Computed values

We ran r2SCAN on rhombohedral perovskite LaAlO3 and found that its density is 6.51 g/cm³, its energy above competing phases is -70 meV/atom and its cohesive energy is 6.83 eV/atom. In experiments on it, the density is 6.51 g/cm³ (rhombohedral perovskite). When CrCoB8 [P2/m] is calculated with r2SCAN, the magnetic moment is 0.00 μB/atom. When LiBeH3 [Cc] is calculated with r2SCAN, the density is 0.75 g/cm³, the energy above competing phases is 32 meV/atom and the cohesive energy is 2.72 eV/atom. We ran r2SCAN on Sr3FeO4Cl [P4/nmm] and found that its largest atomic moment is 3.61 μB, its magnetisation is 0.00 T and its lead of parallel spins over the best other order is -275 meV per magnetic atom.